Computed values

AcMgGeI (R-3m); r2SCAN+rVV10 shifted to the HSE06 gap; calculated onset above band gap 0.17 eV; onset of direct absorption at 10 per μm 2.04 eV; direct absorption at 589 nm 14 per μm; efficiency of an ideal solar cell 0.5 μm thick by direct absorption 27.2 %
RbErP2Se7 (C2); r2SCAN+rVV10 shifted to the HSE06 gap (remark: 4f levels left out); calculated onset above band gap 0.14 eV; onset of direct absorption at 10 per μm 2.89 eV; direct absorption at 589 nm 0.00 per μm; efficiency of an ideal solar cell 0.5 μm thick by direct absorption 14.1 %
BeZnSi2As4 (I-4); r2SCAN shifted to the HSE06 gap; calculated onset above band gap 0.78 eV; onset of direct absorption at 10 per μm 2.91 eV; direct absorption at 589 nm 0.22 per μm; efficiency of an ideal solar cell 0.5 μm thick by direct absorption 11.2 %
Na2YNpSe4 (P2/m); r2SCAN+rVV10 shifted to the HSE06 gap; calculated onset above band gap 0.02 eV; onset of direct absorption at 10 per μm 2.48 eV; direct absorption at 589 nm 4.2 per μm; efficiency of an ideal solar cell 0.5 μm thick by direct absorption 29.1 %
Rb2AgInBr6 (#14); r2SCAN+rVV10 shifted to the HSE06 gap; calculated onset above band gap 0.57 eV; onset of direct absorption at 10 per μm 3.21 eV; direct absorption at 589 nm 0.12 per μm; efficiency of an ideal solar cell 0.5 μm thick by direct absorption 11.4 %
CsAuC2 (P4/mmm); r2SCAN shifted to the HSE06 gap with spin–orbit coupling; calculated onset above band gap 0.20 eV; onset of direct absorption at 10 per μm 2.97 eV; direct absorption at 589 nm 0.00 per μm; efficiency of an ideal solar cell 0.5 μm thick by direct absorption 9.8 %
Na3Mg2SbSe6 (#12); r2SCAN shifted to the HSE06 gap; calculated onset above band gap 0.22 eV; onset of direct absorption at 10 per μm 1.67 eV; direct absorption at 589 nm 8.7 per μm; efficiency of an ideal solar cell 0.5 μm thick by direct absorption 26.3 %
La2FeN3 (#15); r2SCAN shifted to the HSE06 gap; calculated onset above band gap 0.26 eV; onset of direct absorption at 10 per μm 2.13 eV; direct absorption at 589 nm 8.3 per μm; efficiency of an ideal solar cell 0.5 μm thick by direct absorption 23.5 %
Ca3La2N4 (#12); r2SCAN shifted to the HSE06 gap; calculated onset above band gap 0.15 eV; onset of direct absorption at 10 per μm 2.04 eV; direct absorption at 589 nm 13 per μm; efficiency of an ideal solar cell 0.5 μm thick by direct absorption 7.9 %
Tl2RuF6 (#12); r2SCAN shifted to the HSE06 gap; calculated onset above band gap 0.09 eV; onset of direct absorption at 10 per μm 5.02 eV; direct absorption at 589 nm 0.00 per μm; efficiency of an ideal solar cell 0.5 μm thick by direct absorption 3.2 %
Ag2In2Te3S (#5); r2SCAN+rVV10 shifted to the HSE06 gap; calculated onset above band gap 0.12 eV; onset of direct absorption at 10 per μm 2.20 eV; direct absorption at 589 nm 8.4 per μm; efficiency of an ideal solar cell 0.5 μm thick by direct absorption 29.3 %
RbRuF5 (#15); r2SCAN shifted to the HSE06 gap; calculated onset above band gap 0.04 eV; onset of direct absorption at 10 per μm 3.45 eV; direct absorption at 589 nm 0.00 per μm; efficiency of an ideal solar cell 0.5 μm thick by direct absorption 6.4 %
Sc3C2Br (#194); r2SCAN shifted to the HSE06 gap; calculated onset above band gap 0.07 eV; onset of direct absorption at 10 per μm 1.50 eV; direct absorption at 589 nm 12 per μm; efficiency of an ideal solar cell 0.5 μm thick by direct absorption 31.3 %
Si2BP (I-42d); r2SCAN shifted to the HSE06 gap; calculated onset above band gap 2.06 eV; onset of direct absorption at 10 per μm 4.01 eV; direct absorption at 589 nm 0.031 per μm; efficiency of an ideal solar cell 0.5 μm thick by direct absorption 2.0 %
Ba2LaAlSe5 (#36); r2SCAN+rVV10 shifted to the HSE06 gap; calculated onset above band gap 0.26 eV; onset of direct absorption at 10 per μm 3.81 eV; direct absorption at 589 nm 0.00 per μm; efficiency of an ideal solar cell 0.5 μm thick by direct absorption 9.3 %
Ba4BiAsCl2 (#10); r2SCAN shifted to the HSE06 gap with spin–orbit coupling; calculated onset above band gap 0.16 eV; onset of direct absorption at 10 per μm 1.92 eV; direct absorption at 589 nm 14 per μm; efficiency of an ideal solar cell 0.5 μm thick by direct absorption 26.7 %